Calculated properties

Within r2SCAN+SOC, Zn substituting for Au (next to 4 Au, 6 Pd and 2 Sc) in Sc2Pd5Au5 in C2/m (1 in 15) is found to have a DOS within ~0.4 eV of EF of 0.309 states/eV per atom.
Zn substituting for Mn in Ta2CrMn3 in R-3m (16.7% Zn) was studied in r²SCAN (remark: doubtful), where its a equals 4.984 angstrom, its c-axis lattice parameter equals 11.71 angstrom, its average distance from the dopant site to its 6 nearest neighbors equals 2.498 angstrom and its atomic volume change ΔΩ/Ω0 equals 1.144 %.